Computed values

ZnCd3As4P4 (P1) was studied in GGA-PBEsol, where its hole mass (harmonic mean over directions) equals 0.196 m_e, its shear modulus (Hill average) equals 26.11 GPa, its Young's modulus (Hill average) equals 66.82 GPa, its highest zone-centre vibration of the computed cell equals 368.4 cm⁻¹, its energy of mixing from CdAsP and ZnAsP in the I212121 structure equals 5.194 meV/atom and its Poisson's ratio (Hill average) equals 0.280.

hexagonal NaCdP (P63/mmc) was studied in vdW-DF3-opt1 (remark: doubtful: the gap is so narrow that the bands may be inverted), where its hole mass (harmonic mean over directions) equals 0.055 m_e.